DFT results

Crystal, Space group, Theory, Density of states at the Fermi energy including spin-orbit interaction [per eV per atom]
monoclinic Y₄As₂PTe, P2/m, r2SCAN+rVV10, 0.21